Computed values

With PBE+D3(BJ), we obtain for niobium(IV) oxide [No. 194] a length of lattice vector a of 2.962 Å, a c-axis lattice parameter of 9.748 Å, a calculated density of 5.600 g cm⁻³, an average nearest-neighbor distance of 2.076 Å and an average layer spacing d_avg of 4.874 Å. When NbO2 (tetragonal, I41/a) is measured, the density is 5.9 g/cm³ (theoretical density). With LDA, we obtain for GeSb2Se2Te2 [No. 160] a formation energy from the elements of -0.13 eV/atom.